r²SCAN+rVV10 gives Si-B-Al-O-N glass (cation ratio Si:B:Al = 47:27:26, N/(N+O) = 0.16) (remark: a learned potential made the glass) a mass density ρm of 2.375 g/cm³, a Young's modulus (Y) of 79.6 GPa, an average coordination number of the cations of 3.77, an average bond length of 1.636 Å and a per-atom formation energy of -2.54 eV atom⁻¹. a learned potential gives SbTe glass (atomic ratio Sb:Te = 25:75) a ρ_mass of 6.076 g/cm³, an atom density of 29.01 atoms/nm³ and a mean coordination number ⟨r⟩ of 3.124. a learned potential predicts that SiScOx glass (Si:Sc = 71:29) has a ρ_mass of 2.563 g/cm³, an atom density of 70.33 atoms/nm³ and an average coordination number of the cations of 4.412. r2SCAN predicts that Co–Mo–B glass (81 at.% Co, 9 at.% Mo and 10 at.% B) (remark: a learned potential made the glass) has a mass density ρm of 8.845 g/cm³, a mean coordination of 12.4, an average bond length of 2.491 Å and a per-atom formation energy of 0.120 eV atom⁻¹.